DFT results

AgLaO<sub>2</sub> in P6<sub>3</sub>/mmc | PET-MAD-S 1.6+D3(BJ) (machine-learned potential) | average κ<sub>L</sub> at 300 K 13.11 W m⁻¹ K⁻¹ | lattice thermal conductivity κ<sub>⊥</sub> (normal to c) at 300 K 11.66 W m⁻¹ K⁻¹ | phonon thermal conductivity along the c-axis at 300 K 16.02 W m⁻¹ K⁻¹ | average lattice thermal conductivity of the isotopically pure crystal at 300 K 13.21 W m⁻¹ K⁻¹
Mg3HgTe4 in P-43m | PET-OMAD-S (machine-learned potential) | average κ<sub>L</sub> at 300 K 1.327 W m⁻¹ K⁻¹ | average lattice thermal conductivity of the isotopically pure crystal at 300 K 1.342 W m⁻¹ K⁻¹
lanthanum yttriate in P-6m2 | PET-OMat-S+D3(BJ) (machine-learned potential) | average κ<sub>L</sub> at 300 K 10.16 W m⁻¹ K⁻¹ | lattice thermal conductivity κ<sub>⊥</sub> (normal to c) at 300 K 8.187 W m⁻¹ K⁻¹ | phonon thermal conductivity along the c-axis at 300 K 14.11 W m⁻¹ K⁻¹ | average lattice thermal conductivity of the isotopically pure crystal at 300 K 10.16 W m⁻¹ K⁻¹
ordered Mg<sub>0.5</sub>Hg<sub>0.5</sub>PbP<sub>2</sub> in I-4 | GGA-PBEsol (remark: doubtful: two programs disagree under PBEsol) | average κ<sub>L</sub> at 300 K 4.284 W m⁻¹ K⁻¹ | lattice thermal conductivity κ<sub>⊥</sub> (normal to c) at 300 K 4.352 W m⁻¹ K⁻¹ | average lattice thermal conductivity of the isotopically pure crystal at 300 K 4.320 W m⁻¹ K⁻¹
zincblende magnesium monosulfide | GGA-PBEsol | average κ<sub>L</sub> at 300 K 32.42 W m⁻¹ K⁻¹ | average lattice thermal conductivity of the isotopically pure crystal at 300 K 33.76 W m⁻¹ K⁻¹
Pb3CaTe4 in Cmmm | PET-MAD-S 1.6 (machine-learned potential) (remark: doubtful) | average κ<sub>L</sub> at 300 K 1.169 W m⁻¹ K⁻¹ | average lattice thermal conductivity of the isotopically pure crystal at 300 K 1.172 W m⁻¹ K⁻¹
2H-CuScO<sub>2</sub> in P6<sub>3</sub>/mmc, +2.25% shear deformation between [0001] and [11-20] | GGA-PBEsol (remark: doubtful: differences from other cells or methods may come from unequal k-meshes, smearings or other settings) | average κ<sub>L</sub> at 300 K 17.64 W m⁻¹ K⁻¹ | lattice thermal conductivity κ<sub>⊥</sub> (normal to c) at 300 K 15.55 W m⁻¹ K⁻¹ | phonon thermal conductivity along the c-axis at 300 K 21.81 W m⁻¹ K⁻¹ | average lattice thermal conductivity of the isotopically pure crystal at 300 K 17.98 W m⁻¹ K⁻¹
germanium disulphide in I-42d, at 6 GPa | r²SCAN (remark: doubtful: two programs disagree under PBEsol) | average κ<sub>L</sub> at 300 K 7.285 W m⁻¹ K⁻¹ | phonon thermal conductivity along the c-axis at 300 K 10.24 W m⁻¹ K⁻¹ | average lattice thermal conductivity of the isotopically pure crystal at 300 K 7.605 W m⁻¹ K⁻¹
LuNaO<sub>2</sub> in P6<sub>3</sub>/mmc | r²SCAN | average κ<sub>L</sub> at 300 K 8.741 W m⁻¹ K⁻¹ | lattice thermal conductivity κ<sub>⊥</sub> (normal to c) at 300 K 10.78 W m⁻¹ K⁻¹ | phonon thermal conductivity along the c-axis at 300 K 4.670 W m⁻¹ K⁻¹ | average lattice thermal conductivity of the isotopically pure crystal at 300 K 8.744 W m⁻¹ K⁻¹
diamond-cubic Ge in Fd-3m | GGA-PBEsol | average κ<sub>L</sub> at 300 K 51.17 W m⁻¹ K⁻¹ | average lattice thermal conductivity of the isotopically pure crystal at 300 K 56.82 W m⁻¹ K⁻¹; vs experiment: thermal conductivity = 59.9 W/(m K) (diamond, 300 K)
ordered ZnS<sub>0.4</sub>Se<sub>0.6</sub> in I-4m2 | PET-OMat-S (machine-learned potential) | average κ<sub>L</sub> at 300 K 12.71 W m⁻¹ K⁻¹ | lattice thermal conductivity κ<sub>⊥</sub> (normal to c) at 300 K 14.18 W m⁻¹ K⁻¹ | average lattice thermal conductivity of the isotopically pure crystal at 300 K 13.19 W m⁻¹ K⁻¹
ordered Sc<sub>0.25</sub>Ga<sub>0.25</sub>Al<sub>0.5</sub>N in Cmmm, (100) plane strained biaxially by +2% | GGA-PBEsol (remark: doubtful: two programs disagree under PBEsol) | average κ<sub>L</sub> at 300 K 9.847 W m⁻¹ K⁻¹ | average lattice thermal conductivity of the isotopically pure crystal at 300 K 9.879 W m⁻¹ K⁻¹
AgPN<sub>2</sub> in I-42d | r²SCAN (remark: doubtful: two programs disagree under PBEsol) | average κ<sub>L</sub> at 300 K 16.23 W m⁻¹ K⁻¹ | lattice thermal conductivity κ<sub>⊥</sub> (normal to c) at 300 K 15.68 W m⁻¹ K⁻¹ | phonon thermal conductivity along the c-axis at 300 K 17.32 W m⁻¹ K⁻¹ | average lattice thermal conductivity of the isotopically pure crystal at 300 K 16.30 W m⁻¹ K⁻¹
ordered AlP<sub>0.5</sub>As<sub>0.5</sub> in P-4m2, at 2 GPa | PET-MAD-S 1.6+D3(BJ) (machine-learned potential) | average κ<sub>L</sub> at 300 K 71.77 W m⁻¹ K⁻¹ | lattice thermal conductivity κ<sub>⊥</sub> (normal to c) at 300 K 76.00 W m⁻¹ K⁻¹ | phonon thermal conductivity along the c-axis at 300 K 63.32 W m⁻¹ K⁻¹ | average lattice thermal conductivity of the isotopically pure crystal at 300 K 71.77 W m⁻¹ K⁻¹
ordered Mg<sub>0.5</sub>Cd<sub>0.5</sub>S in I-42d | PET-OMAD-S (machine-learned potential) | average κ<sub>L</sub> at 300 K 7.484 W m⁻¹ K⁻¹ | lattice thermal conductivity κ<sub>⊥</sub> (normal to c) at 300 K 7.387 W m⁻¹ K⁻¹ | phonon thermal conductivity along the c-axis at 300 K 7.679 W m⁻¹ K⁻¹ | average lattice thermal conductivity of the isotopically pure crystal at 300 K 7.647 W m⁻¹ K⁻¹
zincblende beryllium selenide in F-43m | GGA-PBEsol | average κ<sub>L</sub> at 300 K 110.0 W m⁻¹ K⁻¹ | average lattice thermal conductivity of the isotopically pure crystal at 300 K 269.1 W m⁻¹ K⁻¹
ordered HgSe<sub>0.75</sub>S<sub>0.25</sub> in P-43m | PET-OMat-S (machine-learned potential) (remark: metallic, and in good metals electrons carry most of the heat; the lattice part leaves out scattering by electrons, so may be too high) | average κ<sub>L</sub> at 300 K 0.739 W m⁻¹ K⁻¹ | average lattice thermal conductivity of the isotopically pure crystal at 300 K 0.741 W m⁻¹ K⁻¹
ordered InGa<sub>0.5</sub>Al<sub>0.5</sub>O<sub>3</sub> in P-6m2, (0001) plane strained biaxially by +1.6% | PET-OMAD-S (machine-learned potential) | average κ<sub>L</sub> at 300 K 14.86 W m⁻¹ K⁻¹ | lattice thermal conductivity κ<sub>⊥</sub> (normal to c) at 300 K 15.46 W m⁻¹ K⁻¹ | phonon thermal conductivity along the c-axis at 300 K 13.66 W m⁻¹ K⁻¹ | average lattice thermal conductivity of the isotopically pure crystal at 300 K 14.90 W m⁻¹ K⁻¹
ZnBeSe<sub>2</sub> in P3m1, -1.5% uniaxial deformation along [0001] | r²SCAN | average κ<sub>L</sub> at 300 K 23.91 W m⁻¹ K⁻¹ | lattice thermal conductivity κ<sub>⊥</sub> (normal to c) at 300 K 26.14 W m⁻¹ K⁻¹ | phonon thermal conductivity along the c-axis at 300 K 19.45 W m⁻¹ K⁻¹ | average lattice thermal conductivity of the isotopically pure crystal at 300 K 26.40 W m⁻¹ K⁻¹
ordered Hg<sub>0.8</sub>Cd<sub>0.2</sub>S in I-4m2 | GGA-PBEsol (remark: doubtful) | average κ<sub>L</sub> at 300 K 1.371 W m⁻¹ K⁻¹ | lattice thermal conductivity κ<sub>⊥</sub> (normal to c) at 300 K 1.461 W m⁻¹ K⁻¹ | average lattice thermal conductivity of the isotopically pure crystal at 300 K 1.377 W m⁻¹ K⁻¹
half-Heusler RhHfAs | GGA-PBEsol (remark: doubtful) | average κ<sub>L</sub> at 300 K 18.69 W m⁻¹ K⁻¹ | average lattice thermal conductivity of the isotopically pure crystal at 300 K 18.78 W m⁻¹ K⁻¹
Cd<sub>6</sub>Se<sub>5</sub>S in P31m | GGA-PBEsol | average κ<sub>L</sub> at 300 K 6.869 W m⁻¹ K⁻¹ | lattice thermal conductivity κ<sub>⊥</sub> (normal to c) at 300 K 6.636 W m⁻¹ K⁻¹ | phonon thermal conductivity along the c-axis at 300 K 7.335 W m⁻¹ K⁻¹ | average lattice thermal conductivity of the isotopically pure crystal at 300 K 7.022 W m⁻¹ K⁻¹
SnSi2 in I-4m2, at 4 GPa | PET-OMAD-S (machine-learned potential) | average κ<sub>L</sub> at 300 K 22.08 W m⁻¹ K⁻¹ | lattice thermal conductivity κ<sub>⊥</sub> (normal to c) at 300 K 25.58 W m⁻¹ K⁻¹ | average lattice thermal conductivity of the isotopically pure crystal at 300 K 23.82 W m⁻¹ K⁻¹
Cd6TeSe5 in P31m | PET-MAD-S 1.6 (machine-learned potential) | average κ<sub>L</sub> at 300 K 4.120 W m⁻¹ K⁻¹ | lattice thermal conductivity κ<sub>⊥</sub> (normal to c) at 300 K 3.929 W m⁻¹ K⁻¹ | phonon thermal conductivity along the c-axis at 300 K 4.502 W m⁻¹ K⁻¹ | average lattice thermal conductivity of the isotopically pure crystal at 300 K 4.164 W m⁻¹ K⁻¹
AlBaBO<sub>3</sub>F<sub>2</sub> in P6<sub>3</sub>/m | PET-MAD-S 1.6+D3(BJ) (machine-learned potential) | average κ<sub>L</sub> at 300 K 3.596 W m⁻¹ K⁻¹ | lattice thermal conductivity κ<sub>⊥</sub> (normal to c) at 300 K 3.809 W m⁻¹ K⁻¹ | phonon thermal conductivity along the c-axis at 300 K 3.169 W m⁻¹ K⁻¹ | average lattice thermal conductivity of the isotopically pure crystal at 300 K 3.638 W m⁻¹ K⁻¹
Mg3ZnO4 in Cmmm, at 8 GPa | r²SCAN | average κ<sub>L</sub> at 300 K 29.45 W m⁻¹ K⁻¹ | average lattice thermal conductivity of the isotopically pure crystal at 300 K 31.18 W m⁻¹ K⁻¹
MgZnO2 in P4/nmm, at 4.5 GPa | r²SCAN | average κ<sub>L</sub> at 300 K 18.75 W m⁻¹ K⁻¹ | lattice thermal conductivity κ<sub>⊥</sub> (normal to c) at 300 K 20.62 W m⁻¹ K⁻¹ | average lattice thermal conductivity of the isotopically pure crystal at 300 K 19.19 W m⁻¹ K⁻¹
rutile SnO2 in P42/mnm, -0.75% biaxial strain in the (100) plane | PET-OMat-S+D3(BJ) (machine-learned potential) | average κ<sub>L</sub> at 300 K 38.61 W m⁻¹ K⁻¹ | lattice thermal conductivity κ<sub>⊥</sub> (normal to c) at 300 K 31.98 W m⁻¹ K⁻¹ | phonon thermal conductivity along the c-axis at 300 K 51.86 W m⁻¹ K⁻¹ | average lattice thermal conductivity of the isotopically pure crystal at 300 K 40.81 W m⁻¹ K⁻¹; vs experiment: unstrained SnO2 (P42/mnm): thermal conductivity = 0.311 W/(cm K) (ceramic, 315 K, 98 wt% SnO2, bulk density 6.5 g/cm3); unstrained SnO2 (rutile, P42/mnm): thermal conductivity = 55 W/(m K) (in the basal plane); unstrained SnO2 (tetragonal, P42/mnm): thermal conductivity = 51.4 W/(m K) (single crystal, along c, 298 K, laser flash)
NaCl-type calcium monoselenide | r²SCAN | average κ<sub>L</sub> at 300 K 16.79 W m⁻¹ K⁻¹ | average lattice thermal conductivity of the isotopically pure crystal at 300 K 18.61 W m⁻¹ K⁻¹
SnZnCu<sub>2</sub>O<sub>4</sub> in C2/m | GGA-PBEsol (remark: doubtful: two programs disagree under PBEsol) | average κ<sub>L</sub> at 300 K 9.552 W m⁻¹ K⁻¹ | average lattice thermal conductivity of the isotopically pure crystal at 300 K 9.701 W m⁻¹ K⁻¹
ordered Si<sub>0.5</sub>Ge<sub>0.5</sub> in P-4m2 | PET-OMAD-S (machine-learned potential) | average κ<sub>L</sub> at 300 K 30.56 W m⁻¹ K⁻¹ | lattice thermal conductivity κ<sub>⊥</sub> (normal to c) at 300 K 34.31 W m⁻¹ K⁻¹ | phonon thermal conductivity along the c-axis at 300 K 23.05 W m⁻¹ K⁻¹ | average lattice thermal conductivity of the isotopically pure crystal at 300 K 33.89 W m⁻¹ K⁻¹
ordered Mg<sub>0.5</sub>Cd<sub>0.5</sub>Te in P-4m2, at 0.5 GPa | PET-MAD-S 1.6 (machine-learned potential) | average κ<sub>L</sub> at 300 K 6.005 W m⁻¹ K⁻¹ | lattice thermal conductivity κ<sub>⊥</sub> (normal to c) at 300 K 6.138 W m⁻¹ K⁻¹ | phonon thermal conductivity along the c-axis at 300 K 5.740 W m⁻¹ K⁻¹ | average lattice thermal conductivity of the isotopically pure crystal at 300 K 6.144 W m⁻¹ K⁻¹